DFT results

Compound & System & Theory & Result \\
\hline
Ce-doped polar orthorhombic Hf$_{0.5}$Zr$_{0.5}$O$_2$ (Pca2₁) with Ce on 6.25% of cation sites & (001) epitaxial film, -3% biaxial strain, alloy modeled by one Hf$_{15}$Zr$_{15}$Ce$_2$O$_{64}$ SQS & r2SCAN+rVV10 & O effective coordination number 3.4; average bond length of O 2.120 Å \\
Yb-substituted m-phase Hf$_{0.5}$Zr$_{0.5}$O$_2$ (P21/c) with an Yb cation fraction of 12.5% and a compensating O-vacancy fraction of 3.12% & fully relaxed, single Hf$_{14}$Zr$_{14}$Yb$_4$O$_{62}$ SQS & r2SCAN+rVV10 & O effective coordination number 3.4; average bond length of O 2.138 Å \\
tetragonal (P42/nmc) Hf0.5Zr0.5O2 with Ta on 3.12% of the cation sites and N on 1.56% of the anion sites & stress-free, one quasi-random Zr16Hf15TaO63N cell & r2SCAN+rVV10 & O effective coordination number 3.3; average bond length of O 2.142 Å; N effective coordination number 2.9; average bond length of N 2.054 Å \\
layered hexagonal (held flat) ZnO with Li on 4.17% of the cation sites and In on 4.17% of the cation sites & stress-free, one quasi-random Zn44Li2In2O48 cell & r2SCAN+rVV10 & O effective coordination number 4.4; average bond length of O 2.028 Å \\